In9 Ni13 (C2/m) by PBEsol => magnetic moment 0.0 μB/atom
Al1 Co3 Y2 (R-3m) by r²SCAN => bulk modulus 95 GPa
Bi1 In1 O4 (Cmmm) by r²SCAN => density 8.01 g/cm³, energy above competing phases 30 meV/atom, cohesive energy 3.95 eV/atom, states at Fermi level 0.02 per eV per atom
Gd2Al3 (Fdd2), (131) surface by r²SCAN => surface energy 1.3 J/m2
Bi4Se3S3 (Pmc21), anion: S by r²SCAN+rVV10 => energy of hydrolysis to H2S 0.32 eV per H₂O
Cd1 Mg5 S6 (C2/m), Cr_Cd by the study of a defect in HSE06 (with r²SCAN's lattice and size correction) => defect's donor level by HSE06, below the conduction-band bottom 1.48 eV, defect's acceptor level by HSE06, above the valence-band top 2.93 eV, defect's deepest level by HSE06, from the nearer band edge 1.48 eV
C1 Co1 Y2 (Immm) by r²SCAN+rVV10 => theoretical band gap 0.0 eV
Mg1 Pd8 Sb2 (Immm) by r²SCAN => adsorption energy of CO by r2SCAN -1.85 eV
Ba2 In1 O4 (I4/mmm) by r²SCAN+rVV10 => volume 17 Å³/atom
Cu1 Dy1 O1 Se1 (P4/nmm) by r²SCAN => bulk modulus 94 GPa
In2 S8 Zn5 (C2) by r²SCAN => electronic permittivity by r2SCAN 5.56
ordered Hf₀.₅Zr₀.₅C (P4/mmm), germanium dissolved at low concentration by r²SCAN => heat of solution of Ge 1.69 eV, heat of solution of Ge at saturation 2.80 eV, change of volume by one atom of Ge 13.3 Å³